Simulation summary

When interstitial H in monoclinic HfO2 (space group P21/c) (charge 0, spin 1/2, about C1 symmetry, nucleus: Hf with 7 O at 2.05 to 2.26 Å and 1 H at 2.13 Å, 2.13 Å from the atom with the most spin) is calculated with r2SCAN on HSE06 geometries (remark: this charge is never the stable one; the isotropic part lacks core polarization), the Hf-177 isotropic HFCC is 17.5 MHz and the ¹⁷⁷Hf anisotropic hyperfine parameter b (A∥ = a + 2b) is 7.41 MHz.